{"compound": "Co1 Fe2 Pd1", "space_group": "#123", "method": "LDA", "calculated Eg [eV]": 0.00}